Calculated properties

According to TM, Ca2 Cu1 Si1 in No. 225 has a density of states N(E) averaged over approximately EF ± 0.2 eV of 0.439 states/eV per atom and a mean carrier speed at the Fermi energy of 5.160 10⁵ m/s.

According to PBEsol+D3(BJ), Ge1 La3 Zn2 in No. 65 has a density of states N(E) averaged over approximately EF ± 0.2 eV of 0.794 states/eV per atom.